DFT results

1. polar orthorhombic (Pca21) HfO$_{2}$ with Ba on 3.12% of the cation sites and compensating vacancies on 1.56% of the O sites, (111) film, -3% biaxial strain, Hf$_{31}$BaO$_{63}$ SQS cell, single domain, axis 1 = long axis, axis 3 ∥ P (fluorite reference): r²SCAN+rVV10 (remark: not checked against measurements) elastic constant C$_{44}$ 98 GPa, elastic constant C$_{55}$ 105 GPa, elastic constant C$_{66}$ 139 GPa